With r2SCAN, we obtain for Sm₃WO₆(BO₃) (P6₃, No. 173) (remark: signs depend on the cell's orientation) a bare electronic contribution to r33 of 0.28 pm/V, a bare electronic contribution to r41 of 0.00 pm/V, a bare electronic contribution to r51 of -0.07 pm/V and a bare electronic contribution to r13 of -0.07 pm/V.
With r2SCAN+rVV10, we obtain for Sr2AuSb (Fm-3m) an average second-order on-site IFC of Sr atoms of 57 N/m, an average second-order on-site IFC of Au atoms of 16 N/m and an average second-order on-site IFC of Sb atoms of 71 N/m.
With HSE06 + spin-orbit coupling, we obtain for electron carriers in CaTiS₃ (Pnma, No. 62) a (S²σ/τ)_max at T = 300 K of 24 ×10¹⁰ W/(m K² s), a (S²σ/τ)_max at T = 600 K of 52 ×10¹⁰ W/(m K² s) and a (S²σ/τ)_max at T = 900 K of 77 ×10¹⁰ W/(m K² s).
Calculations on Rb₂Li₂GeO₄ (P1̄, No. 2) with r2SCAN yield a static dielectric constant ε0 of 8.5.
With r2SCAN, we obtain for KEuMo₂O₈ (P1̄, No. 2) (evaluated at temperature T = 600 K) a 50% thermal conductivity accumulation frequency of 48 1/cm and a 90% thermal conductivity accumulation frequency of 408 1/cm.
With r2SCAN, we obtain for the O 1s XPS peak of SrCu₂O₂ (I4₁/amd, No. 141) (reference: IrO2, in space group 136) a VBM-referenced binding energy (BE) of 529.68 eV, a core-electron binding energy shift (ΔCEBE) of -0.32 eV, an initial-state core-level shift of -1.38 eV and a core-level shift due to final-state effects of 1.06 eV.
Calculations on InGeSe (R-3m) (at 600 K) with r2SCAN+rVV10 yield a phonon frequency below which 50% of the heat is carried for a grain size of 100 nm of 54 1/cm and a phonon frequency below which 90% of the heat is carried for a grain size of 100 nm of 109 1/cm.
Calculations on Zn₄P₆N₁₂Te (I4̄3m, No. 217) with r2SCAN (remark: signs depend on the cell's orientation) yield a SHG tensor component d14 of 3.13 pm/V.
Calculations on Mn₃WO₆ (R3̄, No. 148) with r2SCAN+U yield a linear thermal expansion coefficient αa at 300 K of 9.0 ×10⁻⁶ K⁻¹, a coefficient of linear thermal expansion (CLTE) parallel to b at 300 K of 9.0 ×10⁻⁶ K⁻¹ and a coefficient of thermal expansion (CTE) in the c direction at 300 K of 16.5 ×10⁻⁶ K⁻¹.
Calculations on electron carriers in BiAsTe₃ (P2₁/m, No. 11) with HSE06 + spin-orbit coupling yield a thermopower S with 1e+18 carriers/cm³ at 300 K of -513 uV/K, a thermopower S with 1e+19 carriers/cm³ at 300 K of -316 uV/K, a thermopower S with 1e+20 carriers/cm³ at 300 K of -130 uV/K and a thermopower S with 1e+21 carriers/cm³ at 300 K of -24 uV/K.
Calculations on eta-AuSn4 (Ccce) with PBEsol + spin-orbit coupling yield a Tc (μ* = 0.10) of 2.6 K and a Tc (μ* = 0.16) of 1.3 K.
Calculations on electrons in La2MgSnO6 (P21/c) with r2SCAN + spin-orbit coupling yield a (S²σ/τ)_max at T = 300 K of 3.2 ×10¹⁰ W/(m K² s), a (S²σ/τ)_max at T = 600 K of 7.9 ×10¹⁰ W/(m K² s) and a (S²σ/τ)_max at T = 900 K of 11 ×10¹⁰ W/(m K² s).